formula	case	functional	remark	result
fluorosilicate glass (SiOF) with 7 atomic percent fluorine (model composition Si36F8O68)	reaction Si-F + HF → Si-F + HF of one molecule with one Si-F bond, scissile bond 1.59 Å, one site picked for low product energy, Si reaction center bound to 1 F and 3 O, departing F bound to 1 Si	r2SCAN+rVV10	this method missed its lab check on reaction energies; the glass is a bond-switching model; an exchange, so it measures only a rearrangement of the glass	reaction energy (from the free gas and the empty glass, with the by-product removed to the gas, negative if favourable) 0.00 eV
rutile TiO2 with 4 Ga_Ti and 2 V_O per 8-f.u. cell	lowest-energy config. found, stress = 0, SG P1, ideal rutile axes, a ≤ b	PBEsol on r2SCAN+rVV10 geometries	not checked against measurements; the rutile cell is probably only metastable	mean Born effective charge of Ti along a 5.30 e; mean Born effective charge of Ti along b 5.40 e; mean Born effective charge of Ti along c 6.07 e; mean Born effective charge of Ga along a 3.12 e; mean Born effective charge of Ga along b 3.23 e; mean Born effective charge of Ga along c 3.57 e
an isolated pair of neutral Rb and Tc atoms	lowest electronic state found, classical scattering by the repulsive part of the potential, by centre-of-mass energy	scalar-relativistic MP2	not checked against measurements; less sure, as one determinant describes the pair poorly	momentum-transfer cross section (at 100 eV) 4.74 Å²; momentum-transfer cross section (at 300 eV) 3.04 Å²; momentum-transfer cross section (at 1000 eV) 1.66 Å²; momentum-transfer cross section (at 3000 eV) 0.862 Å²
Al(CH3)3F adsorbed on Rh(111)	-	rev-vdW-DF2	a bond is so stretched that an adsorbate may be little more than its pieces; a pose with a barely broken bond is lower; some starts fell apart, so it may be short-lived	shortest bond from adsorbate C to surface Rh 2.09 Å; shortest bond from adsorbate F to surface Rh 2.35 Å; Al-C bond length within the adsorbate 1.95 Å; Al-F bond length within the adsorbate 1.72 Å